compound	symmetry	functional	result
Cu2MnSiSe2Te2	Fmm2	LMBJ	directionally averaged hole effective mass (harmonic mean) 0.426 m₀; largest local spin magnetic moment μ_spin 4.219 μB
LuScO4	Cm	TM	directionally averaged hole effective mass (harmonic mean) 2.062 m₀